formula  symmetry  system  theory  remark  result
Cs2LaYZn2Te6  C2/m  +2% uniaxial strain along [001]  PET-OMat-S (machine-learned potential)  -  total energy per atom referenced to zero strain 2.074 meV/atom; σ_uniaxial (tensile > 0) 0.848 GPa
Y2FeSi2  C2/m  -  PBE  -  cell volume per atom 19 Å3/atom
Rb2NiTe2  Immm  +4.5% shear strain between [100] and [010]  r2SCAN+rVV10  -  total energy per atom referenced to zero strain 4.270 meV/atom; shear stress τ 0.913 GPa
Zn7S4Se3  R3m  +2.4% biaxial strain in the (0001) plane, other dimensions held  PBEsol  -  calculated minimum direct energy gap 1.204 eV
W6PtPd  P4/mmm  -  PBEsol  -  DOS within ~0.2 eV of EF 0.779 states/eV per atom
Sn2PtS2Se4  -  2D sheet, +3.2% biaxial strain in its plane  HSE06@PBE  doubtful  ionization potential 6.5 eV
ZrSi2Ge3  P3m1  -  PBE  -  calculated VBM–CBM gap 0.2 eV
ScTaReZn  F-43m  -  PBEsol  -  cell volume per atom 16 Å3/atom
FeCoGeSi  P2_1  -  PBE  -  maximum spin magnetic moment on a single atom 0.779 μB
PdNi3Ge4  Pm  -  SevenNet-0 (machine-learned potential)  -  frequency of the lowest Γ-point optical mode (negative values denote imaginary frequencies) 64.28 cm⁻¹
InSb3Se2Te4  Cm  -  vdW-DF-cx  -  formation energy per atom -0.2 eV atom⁻¹
CuInSe2  P-4m2  +2% biaxial strain in the (001) plane, other dimensions held  r2SCAN  -  total energy per atom referenced to zero strain 7.395 meV/atom; average in-plane stress (tensile positive) 2.433 GPa